PET-MAD-S 1.6 (machine-learned potential) predicts that Ba6SeSTe4 (C2/m, No. 12) has a VRH shear modulus G of 20.34 GPa, a Hill-averaged Young's modulus of 50.81 GPa, a Hill-averaged Poisson ratio of 0.249, a longitudinal wave speed cL in a polycrystal of 3.506 km s⁻¹, a shear sound speed (polycrystalline) of 2.026 km s⁻¹ and a Debye temperature ΘD from the average sound velocity of 195.2 K. SevenNet-0 (machine-learned potential) gives TaSiC2 (R3m, No. 160) a VRH shear modulus G of 69.99 GPa, a Hill-averaged Young's modulus of 187.7 GPa, a C11 of 311.1 GPa, a C12 of 135.1 GPa, a C13 of 147.7 GPa and a C33 of 282.7 GPa. GGA-PBEsol gives ScZnAlO4 (scandium zinc aluminum oxide) (R3m, No. 160) a VRH shear modulus G of 70.09 GPa, a Hill-averaged Young's modulus of 186.9 GPa, a C11 of 285.3 GPa, a C12 of 139.9 GPa and a C13 of 131.1 GPa. PET-OMAD-S (machine-learned potential) gives LaV2Si2C (P4/mmm, No. 123) a VRH shear modulus G of 90.12 GPa, a Hill-averaged Young's modulus of 223.4 GPa, a C11 of 291.6 GPa, a C12 of 91.04 GPa, a C13 of 73.42 GPa and a C33 of 237.3 GPa. PET-OMAD-S (machine-learned potential) gives the Ta-Ag-Cu compound TaAgCu4 (F-43m, No. 216) a VRH shear modulus G of 70.47 GPa, a Hill-averaged Young's modulus of 185.5 GPa, a C11 of 236.9 GPa, a C12 of 134.3 GPa, a C44 of 87.17 GPa and a Hill-averaged Poisson ratio of 0.317. LDA predicts that Ge4Se2STe (Cmmm, No. 65) has a VRH shear modulus G of 51.59 GPa, a Hill-averaged Young's modulus of 123.4 GPa, a Hill-averaged Poisson ratio of 0.196, a longitudinal wave speed cL in a polycrystal of 4.814 km s⁻¹, a shear sound speed (polycrystalline) of 2.959 km s⁻¹ and a Debye temperature ΘD from the average sound velocity of 350.1 K. MACE-MPA-0 (machine-learned potential) predicts that BaSrCa2As2O (I4mm, No. 107) has a VRH shear modulus G of 29.68 GPa, a Hill-averaged Young's modulus of 72.60 GPa, a C11 of 92.27 GPa, a C12 of 31.95 GPa, a C13 of 19.96 GPa and a C33 of 70.89 GPa. PET-MAD-S 1.6 (machine-learned potential) predicts that TaW2N3 (tantalum tungsten nitride) (Cm, No. 8) has a VRH shear modulus G of 141.0 GPa, a Hill-averaged Young's modulus of 366.5 GPa, a Hill-averaged Poisson ratio of 0.300, a longitudinal wave speed cL in a polycrystal of 5.590 km s⁻¹, a shear sound speed (polycrystalline) of 2.988 km s⁻¹ and a Debye temperature ΘD from the average sound velocity of 455.9 K. GGA-PBEsol gives Ag2CdGeSe4 (I-4) a VRH shear modulus G of 14.69 GPa, a Hill-averaged Young's modulus of 40.52 GPa, a C11 of 68.88 GPa, a C12 of 50.04 GPa, a C13 of 50.10 GPa and a C33 of 66.05 GPa. GGA-PBEsol gives KLu2TaO6 (potassium lutetium tantalum oxide) (C2/m, No. 12) a VRH shear modulus G of 33.78 GPa, a Hill-averaged Young's modulus of 92.57 GPa, a maximum zone-centre vibrational frequency of the computational cell of 804.3 cm⁻¹, a Hill-averaged Poisson ratio of 0.370, a longitudinal wave speed cL in a polycrystal of 4.437 km s⁻¹ and a shear sound speed (polycrystalline) of 2.014 km s⁻¹. LDA gives ordered Sn0.25Ge0.125Si0.625 (Cmm2, No. 35) a VRH shear modulus G of 50.25 GPa, a Hill-averaged Young's modulus of 123.9 GPa, a Hill-averaged Poisson ratio of 0.232, a Vickers hardness predicted by an empirical model of 7.588 GPa and a longitudinal wave speed cL in a polycrystal of 5.926 km s⁻¹. PET-OMat-S (machine-learned potential) gives the Mg-Cu-Al compound MgCu4Al (F-43m, No. 216) a VRH shear modulus G of 47.77 GPa, a Hill-averaged Young's modulus of 125.2 GPa, a C11 of 156.5 GPa, a C12 of 87.12 GPa, a C44 of 59.19 GPa and a Hill-averaged Poisson ratio of 0.311. SevenNet-0 (machine-learned potential) predicts that Ba4Pd4TeSe3 (Imm2, No. 44) has a VRH shear modulus G of 18.45 GPa, a Hill-averaged Young's modulus of 49.83 GPa, a maximum zone-centre vibrational frequency of the computational cell of 128.3 cm⁻¹, a mixing energy relative to BaPdTe and BaPdSe in the P63/mmc structure of 3.773 meV/atom, a Hill-averaged Poisson ratio of 0.351 and a longitudinal wave speed cL in a polycrystal of 3.461 km s⁻¹. PET-OMat-S (machine-learned potential) predicts that Ti3NbPd2 (P4/mmm) has a VRH shear modulus G of 37.16 GPa, a Hill-averaged Young's modulus of 102.6 GPa, a C11 of 171.1 GPa, a C12 of 149.7 GPa, a C13 of 111.7 GPa and a C33 of 206.0 GPa. GGA-PBEsol gives Rb2CdZnAs2 (rubidium cadmium zinc arsenide) (P-6m2, No. 187) a VRH shear modulus G of 18.50 GPa, a Hill-averaged Young's modulus of 46.10 GPa, a C11 of 81.48 GPa, a C12 of 34.61 GPa, a C13 of 8.92 GPa and a C33 of 36.52 GPa. rVV10 gives TiPtS2Se2 (C2/m, No. 12) a VRH shear modulus G of 20.00 GPa, a Hill-averaged Young's modulus of 51.07 GPa and a Hill-averaged Poisson ratio of 0.277. SevenNet-0 (machine-learned potential) predicts that YInSe3 (yttrium indium selenide) (R3c, No. 161) has a VRH shear modulus G of 12.89 GPa, a Hill-averaged Young's modulus of 35.79 GPa, a C11 of 76.06 GPa, a C12 of 52.19 GPa, a C13 of 40.16 GPa and a C33 of 67.40 GPa. PET-OMAD-S (machine-learned potential) predicts that the W-Co-Al compound WCo2Al3 (P4/mmm, No. 123) has a VRH shear modulus G of 91.44 GPa, a Hill-averaged Young's modulus of 235.9 GPa, a C11 of 319.7 GPa, a C12 of 109.8 GPa, a C13 of 158.7 GPa and a C33 of 207.3 GPa. SevenNet-l3i5 (machine-learned potential) gives Mg2PtO4 (magnesium platinum oxide) (Cmmm, No. 65) a VRH shear modulus G of 55.52 GPa, a Hill-averaged Young's modulus of 142.3 GPa, a Hill-averaged Poisson ratio of 0.282, a longitudinal wave speed cL in a polycrystal of 5.351 km s⁻¹, a shear sound speed (polycrystalline) of 2.950 km s⁻¹ and a Debye temperature ΘD from the average sound velocity of 434.4 K. PET-MAD-S 1.6 (machine-learned potential) gives TiMo2Si2C5 (P3m1) a VRH shear modulus G of 83.06 GPa, a Hill-averaged Young's modulus of 219.1 GPa, a C11 of 328.3 GPa, a C12 of 114.0 GPa, a C13 of 129.4 GPa and a C33 of 430.5 GPa. GGA-PBEsol gives CsRbCdBe2O4 (Cm) a VRH shear modulus G of 17.62 GPa, a Hill-averaged Young's modulus of 48.24 GPa, a Hill-averaged Poisson ratio of 0.369, a longitudinal wave speed cL in a polycrystal of 3.950 km s⁻¹ and a shear sound speed (polycrystalline) of 1.799 km s⁻¹. MACE-MPA-0 (machine-learned potential) gives Ca3LaAl8 (P3m1) a VRH shear modulus G of 40.03 GPa, a Hill-averaged Young's modulus of 98.57 GPa, a C11 of 119.5 GPa, a C12 of 32.63 GPa, a C13 of 36.56 GPa and a C33 of 101.0 GPa. PET-MAD-S 1.6 (machine-learned potential) gives BaSn2S3 (barium tin sulfide) (P-3m1, No. 164) a VRH shear modulus G of 25.98 GPa, a Hill-averaged Young's modulus of 66.05 GPa, a C11 of 81.21 GPa, a C12 of 28.00 GPa, a C13 of 36.31 GPa and a C33 of 69.31 GPa. rVV10 predicts that Tl4I3Cl (Cm) has a VRH shear modulus G of 6.47 GPa, a Hill-averaged Young's modulus of 17.41 GPa, a maximum zone-centre vibrational frequency of the computational cell of 119.2 cm⁻¹, a mixing energy relative to TlI and TlCl in the Cmcm structure of 20.39 meV/atom and a Hill-averaged Poisson ratio of 0.346.